Simulation summary

cleavage of the Si–N bond of the silicon nitride cluster model Si(NH2)2(OH)-NH2 by H3PO4 in aqueous solution, 3 added explicit waters, c(etchant) = 1 mol/L, along the associative path; ωB97M-V/SMD//B3LYP-D4 (remark: this method missed its lab check; ωB97M-V's Si-N barriers are far below those from measured etch rates); Gibbs free energy barrier at 25 °C (largest rise from the reactants or any preceding minimum): 42.3 kJ mol⁻¹; log10(k_Eyring/s⁻¹) per bond at 25 °C with 1 mol/L etchant: 5.4
aqueous Ge(GeH3)2(OH)-H + OH⁻ reaction (Ge–H scission in a cluster model of Ge), 3 added explicit waters, c(etchant) = 1 mol/L, along the associative path; PBE0-D3(BJ)/SMD//B3LYP-D4 (remark: this method missed its lab check; rough, as its top isn't a saddle; ωB97M-V's barriers for Ge and SiGe are far above those from measured etch rates); Gibbs free energy barrier at 25 °C (largest rise from the reactants or any preceding minimum): 100.0 kJ mol⁻¹; log10(k_Eyring/s⁻¹) per bond at 25 °C with 1 mol/L etchant: -4.7
aqueous-phase reaction of GeH3-OH with HF and H3O⁺ that breaks the Ge–O bond, 3 more waters included explicitly, 1 mol dm⁻³ etchant with its components already associated, proceeds associatively; ωB97M-V/SMD//B3LYP-D4 (remark: this method missed its lab check; rough, as its top isn't a saddle); Gibbs free energy barrier at 25 °C (largest rise from the reactants or any preceding minimum): 14.5 kJ mol⁻¹; log10(k_Eyring/s⁻¹) per bond at 25 °C with 1 mol/L pre-associated etchant: 10.3
F⁻-mediated splitting of Ti(OH)3-OTi(OH)3 (TiO2 model cluster) at its Ti–O bond under aqueous conditions, 3 extra explicit H2O, [etchant] = 1 M, incoming ligand coordinates to the metal first; ωB97M-V/C-PCM//B3LYP-D4 (remark: this method missed its lab check; the metal has fewer neighbors than in many solids, so may react far more easily than its film; the metal may hold too few waters; ωB97M-V's barriers on metals are below measured ones; forms with a further bridge, which can be much lower, were left out); Gibbs free energy barrier at 25 °C (largest rise from the reactants or any preceding minimum): 46.5 kJ mol⁻¹; log10(k_Eyring/s⁻¹) per bond at 25 °C with 1 mol/L etchant: 4.6
aqueous etch step in which H2O, aided by ethylenediamine (en), breaks the Si-O bond of the SiO2 model cluster Si(OH)F2-OSiH3, 1 M etchant, 3 more waters treated explicitly, associative channel, distinct from the lowest-lying path found; ωB97M-V/C-PCM//B3LYP-D4 (remark: this method missed its lab check); Gibbs free energy barrier at 25 °C (largest rise from the reactants or any preceding minimum): 60.3 kJ mol⁻¹
H3PO4 attack on a Si(NH2)3-N(CH3)2 cluster representing SiCN with Si–N bond rupture in aqueous medium, 1 M etchant, 3 more waters treated explicitly, associative channel, distinct from the lowest-lying path found; r2SCAN-D4/SMD//B3LYP-D4 (remark: this method missed its lab check; ωB97M-V's Si-N barriers are far below those from measured etch rates); Gibbs free energy barrier at 25 °C (largest rise from the reactants or any preceding minimum): 50.7 kJ mol⁻¹
the aqueous cleavage of the Si-N bond of Si(OSiH3)2(OH)-NHSiH3 (a cluster model of silicon oxynitride) by water, 3 further explicit waters, in pure water, associative path; ωB97M-V/C-PCM//B3LYP-D4 (remark: this method missed its lab check; ωB97M-V's Si-N barriers are far below those from measured etch rates); Gibbs free energy barrier at 25 °C (largest rise from the reactants or any preceding minimum): 92.1 kJ mol⁻¹; decadic logarithm of the Eyring–Polanyi rate per bond in s⁻¹ at 25 °C in neat water: -3.3
the aqueous cleavage of the Ga-O bond of Ga(OH)F(H2O)-OGa(OH)2(H2O) (a cluster model of Ga2O3) by HF with H3O⁺, 3 further explicit waters, etchant at 1 mol/L, its parts already together, a path on which the metal first binds the new group; LC-ωPBE-D3(BJ)/SMD//B3LYP-D4 (remark: this method missed its lab check; the metal has fewer neighbors than in many solids, so may react far more easily than its film; the metal may hold too few waters; ωB97M-V's barriers on metals are below measured ones; forms with a further bridge, which can be much lower, were left out); Gibbs free energy barrier at 25 °C (largest rise from the reactants or any preceding minimum): 41.8 kJ mol⁻¹; log10(k_Eyring/s⁻¹) per bond at 25 °C with 1 mol/L pre-associated etchant: 5.5
aqueous cleavage of the Si-Si bond of Si(BH3⁻)(SiH3)(OH)-SiH3 (a cluster model of silicon with boron) by water, direct mechanism in pure water, no adduct, 3 extra explicit H2O, alternative to the lowest-energy path found; DLPNO-CCSD(T)/CBS//B3LYP-D4 plus ωB97M-V/SMD solvation (remark: this method missed its lab check); Gibbs free energy barrier at 25 °C (largest rise from the reactants or any preceding minimum): 135.7 kJ mol⁻¹
aqueous cleavage of the Zn-O bond of Zn(OH)(H2O)2-OZn(OH)(H2O)2 (a cluster model of an oxide of In, Ga, Zn or Sn, such as IGZO or ITO) by oxalic acid, 3 extra explicit H2O, [etchant] = 1 M, incoming ligand coordinates to the metal first; LC-ωPBE-D3(BJ)/SMD//B3LYP-D4 (remark: this method missed its lab check; the metal has fewer neighbors than in many solids, so may react far more easily than its film; the metal may hold too few waters; ωB97M-V's barriers on metals are below measured ones; forms with a further bridge, which can be much lower, were left out); Gibbs free energy barrier at 25 °C (largest rise from the reactants or any preceding minimum): 22.2 kJ mol⁻¹; log10(k_Eyring/s⁻¹) per bond at 25 °C with 1 mol/L etchant: 8.9
Ti-N bond-breaking reaction in wet etching of an oxidized titanium nitride surface (modeled as the cluster Ti(OH)3-NHTi(OH)3) by aqueous HBr, route starting with metal binding of the new group, in 1 M pre-associated etchant with 3 extra explicit solvent waters; PBE0-D3(BJ)/SMD//B3LYP-D4 (remark: this method missed its lab check; the metal has fewer neighbors than in many solids, so may react far more easily than its film; the metal may hold too few waters; ωB97M-V's barriers on metals are below measured ones; forms with a further bridge, which can be much lower, were left out); Gibbs free energy barrier at 25 °C (largest rise from the reactants or any preceding minimum): 36.9 kJ mol⁻¹; log10(k_Eyring/s⁻¹) per bond at 25 °C with 1 mol/L pre-associated etchant: 6.3
aqueous cleavage of the Si-H bond of Si(NH2)3-H (a cluster model of hydrogen-rich nitride or polysilazane) by OH⁻, 3 added explicit waters, c(etchant) = 1 mol/L, along the associative path; ωB97M-V/SMD//B3LYP-D4 (remark: this method missed its lab check); Gibbs free energy barrier at 25 °C (largest rise from the reactants or any preceding minimum): 63.8 kJ mol⁻¹; log10(k_Eyring/s⁻¹) per bond at 25 °C with 1 mol/L etchant: 1.6; Eyring log(k_2/M⁻¹ s⁻¹) per bond at 25 °C and infinite dilution: 1.6
aqueous cleavage of the Ti-N bond of Ti(NH2)3-NHTi(NH2)3 (a cluster model of a nitrogen-rich nitride of Ti) by H2O2 (keeping its O-O bond), 3 extra explicit H2O, [etchant] = 1 M, incoming ligand coordinates to the metal first; ωB97M-V/SMD//B3LYP-D4 (remark: this method missed its lab check; another path, with a much lower barrier, may be taken instead; the metal has fewer neighbors than in many solids, so may react far more easily than its film; the metal may hold too few waters; ωB97M-V's barriers on metals are below measured ones; forms with a further bridge, which can be much lower, were left out); Gibbs free energy barrier at 25 °C (largest rise from the reactants or any preceding minimum): 36.2 kJ mol⁻¹; log10(k_Eyring/s⁻¹) per bond at 25 °C with 1 mol/L etchant: 6.4
HF2⁻-induced splitting of Si(OH)3-OSi(OH)3 (SiO2 model cluster) at its Si–O bond under aqueous conditions, 1 M etchant, 6 more waters treated explicitly, associative channel, distinct from the lowest-lying path found; r2SCAN-D4/SMD//B3LYP-D4 (remark: this method missed its lab check); Gibbs free energy barrier at 25 °C (largest rise from the reactants or any preceding minimum): 46.8 kJ mol⁻¹
OH⁻-induced splitting of SiH2(GeH3)-GeH3 (SiGe model cluster) at its Si–Ge bond under aqueous conditions, 3 added explicit waters, c(etchant) = 1 mol/L, along the associative path; PBE0-D3(BJ)/SMD//B3LYP-D4 (remark: this method missed its lab check; ωB97M-V's barriers for Ge and SiGe are far above those from measured etch rates); Gibbs free energy barrier at 25 °C (largest rise from the reactants or any preceding minimum): 55.9 kJ mol⁻¹; log10(k_Eyring/s⁻¹) per bond at 25 °C with 1 mol/L etchant: 3.0
aqueous-phase reaction of OH⁻ with the hydrogen-terminated Si10 cage that cleaves the Si(OH)2-Si bond at an edge site representing the (100) surface, 3 added explicit waters, c(etchant) = 1 mol/L, along the associative path; r2SCAN-D4/SMD//B3LYP-D4 (remark: this method missed its lab check); Gibbs free energy barrier at 25 °C (largest rise from the reactants or any preceding minimum): 62.6 kJ mol⁻¹; log10(k_Eyring/s⁻¹) per bond at 25 °C with 1 mol/L etchant: 1.8
Ge–Si scission by HF2⁻(aq) in SiGe underneath its native oxide (cluster model: Ge(OSiH3)3-SiH3), 3 added explicit waters, c(etchant) = 1 mol/L, along the associative path; ωB97M-V/SMD//B3LYP-D4 (remark: this method missed its lab check; B3LYP-D4 and ωB97M-V disagree, so the saddle may be misplaced; ωB97M-V's barriers for Ge and SiGe are far above those from measured etch rates); Gibbs free energy barrier at 25 °C (largest rise from the reactants or any preceding minimum): 164.7 kJ mol⁻¹; log10(k_Eyring/s⁻¹) per bond at 25 °C with 1 mol/L etchant: -16.1; Eyring log(k_2/M⁻¹ s⁻¹) per bond at 25 °C and infinite dilution: -16.1
the aqueous cleavage of the Ga-P bond of Ga(OH)2(H2O)-PH2 (a cluster model of GaP) by water (helped by NH3), 3 further explicit waters, etchant at 1 mol/L, hydrolysis; LC-ωPBE-D3(BJ)/SMD//B3LYP-D4 (remark: this method missed its lab check; the metal has fewer neighbors than in many solids, so may react far more easily than its film; the metal may hold too few waters; ωB97M-V's barriers on metals are below measured ones); Gibbs free energy barrier at 25 °C (largest rise from the reactants or any preceding minimum): 66.5 kJ mol⁻¹; log10(k_Eyring/s⁻¹) per bond at 25 °C with 1 mol/L etchant: 1.1
aqueous cleavage of the In-O bond of In(OH)2(H2O)-OSn(OH)3 (a cluster model of an oxide of In, Ga, Zn or Sn, such as IGZO or ITO) by H2O2 (keeping its O-O bond), 3 extra explicit H2O, [etchant] = 1 M, incoming ligand coordinates to the metal first; LC-ωPBE-D3(BJ)/SMD//B3LYP-D4 (remark: this method missed its lab check; the metal has fewer neighbors than in many solids, so may react far more easily than its film; the metal may hold too few waters; ωB97M-V's barriers on metals are below measured ones; forms with a further bridge, which can be much lower, were left out); Gibbs free energy barrier at 25 °C (largest rise from the reactants or any preceding minimum): 39.5 kJ mol⁻¹; log10(k_Eyring/s⁻¹) per bond at 25 °C with 1 mol/L etchant: 5.9
the aqueous cleavage of the Si-Si bond of SiH2(SiH3)-SiH3 (a cluster model of silicon) by water, 3 further explicit waters, in pure water, an alternative to the lowest path found, direct path with no adduct; ωB97M-V/C-PCM//B3LYP-D4 (remark: this method missed its lab check); Gibbs free energy barrier at 25 °C (largest rise from the reactants or any preceding minimum): 150.4 kJ mol⁻¹
the aqueous cleavage of the Si-N bond of SiF3-NH2 (a cluster model of silicon nitride) by H3PO4, 3 further explicit waters, etchant at 1 mol/L, an alternative to the lowest path found, associative path; PBE0-D3(BJ)/SMD//B3LYP-D4 (remark: this method missed its lab check; rough, as a constrained structure stands in for a saddle; ωB97M-V's Si-N barriers are far below those from measured etch rates); Gibbs free energy barrier at 25 °C (largest rise from the reactants or any preceding minimum): 76.2 kJ mol⁻¹
hydrolysis of the Ge–O bond of Ge(OH)3-OSiH3 (a cluster model of SiGe oxide) in aqueous solution, associative pathway in pure water, 3 extra explicit H2O; r2SCAN-D4/SMD//B3LYP-D4 (remark: this method missed its lab check); Gibbs free energy barrier at 25 °C (largest rise from the reactants or any preceding minimum): 37.4 kJ mol⁻¹; decadic logarithm of the Eyring–Polanyi rate per bond in s⁻¹ at 25 °C in neat water: 6.2
Si-Br hydrolysis (aq., HF-assisted, Si(SiH3)3-Br cluster for post-halogen-etch Si), 3 added explicit waters, c(etchant) = 1 mol/L, along the associative path; DLPNO-CCSD(T)/CBS//B3LYP-D4 plus ωB97M-V/SMD solvation (remark: this method missed its lab check; rough, as its top isn't a saddle); ΔG‡ at 25 °C (maximum rise in G from the reactants or any prior on- or off-path minimum): 42.9 kJ mol⁻¹; log10(k_Eyring/s⁻¹) per bond at 25 °C with 1 mol/L etchant: 5.3
the aqueous cleavage of the Y-O bond of Y(OH)F(H2O)-OY(OH)2(H2O) (a cluster model of Y2O3) by F⁻, 3 further explicit waters, etchant at 1 mol/L, a path on which the metal first binds the new group; PBE0-D3(BJ)/SMD//B3LYP-D4 (remark: this method missed its lab check; the metal has fewer neighbors than in many solids, so may react far more easily than its film; the metal may hold too few waters; ωB97M-V's barriers on metals are below measured ones; forms with a further bridge, which can be much lower, were left out); Gibbs free energy barrier at 25 °C (largest rise from the reactants or any preceding minimum): 34.7 kJ mol⁻¹; log10(k_Eyring/s⁻¹) per bond at 25 °C with 1 mol/L etchant: 6.7